Calculated properties

Calculations on Ca$_{3}$Al$_{2}$O$_{6}$ [No. 139] with DD-RSH-CAM yield a calculated DD-RSH-CAM minimum direct gap minus fundamental gap of 0.32 eV.